Calculated properties

Task: estimate the vdW-DF3-opt1 result for Ru substituting for Hf in HfSe3 (P21/m) (1 in 8) (remark: doubtful: it includes the strain energy of another functional's geometry).
Answer: substitution energy 4.51 eV

Task: estimate the PBEsol+DMFT result for a Mn atom occupying a Fe lattice site (MnFe) in L12 Fe3Ga (substituted fraction x = 1/24).
Answer: largest lasting moment of a d shell in the paramagnet 2.584 μB and largest instantaneous moment of a d shell 3.014 μB

Task: estimate the r²SCAN result for the (110) surface of Cd2HgTe3 (cadmium mercury telluride) (Cmc21) (film thickness 13.8 Å).
Answer: electron affinity 4.07 eV

Q: What does r²SCAN give for the (0001) surface of Y-Zr compound YZr3 (P63/mmc) (film thickness 10.4 Å)?
A: The density of states within about 0.2 eV of the Fermi level is 1.210 states/eV per atom.

Q: What does r²SCAN give for the (10-10) surface of Mg-Mn-Pd compound Mg2MnPd3 (P-3m1) (film thickness 7.6 Å) (remark: not the ground state)?
A: The work function is 3.90 eV.

Task: estimate the HISS result for the (0001) surface of Mg2Sc3Pd4 (P-3m1) (8.7 Å film) (remark: doubtful: it includes the strain energy of another functional's geometry).
Answer: surface energy 0.97 J/m2

Q: What does LDA give for the neutral O vacancy (VO) in Cu6BiO8 (copper bismuth oxide) (Fm-3m) (supercell size: 30 atoms, reference: pure elements) (remark: doubtful: it includes the strain energy of another functional's geometry)?
A: The formation energy is 2.50 eV.

Task: estimate the HSE06 result for the (100) surface of V2PtSi2 (vanadium platinum silicide) (P4/mbm) (film thickness 9.3 Å).
Answer: work function 4.06 eV

Task: estimate the r²SCAN-L result for a neutral Al vacancy (site 4 of 4) in Al6As5Sb (R3) (48-atom cell, from the pure elements).
Answer: formation energy 4.29 eV

Task: estimate the PBEsol result for MgCdSe2 (P-4m2).
Answer: hole mass (harmonic mean over directions) 0.331 m_e and energy of mixing from CdSe and MgSe in the F-43m structure 2.042 meV/atom

Task: estimate the HSEsol result for a (11-20) thin film of Sc2InS (scandium indium sulfide) (with a thickness of about 9 Å, orientation given in the ordered crystal's own axes).
Answer: work function 2.86 eV

Q: What does PBEsol give for the Sc-Al compound ScAl2 (P6/mmm)?
A: The volume is 17.9 Å³/atom.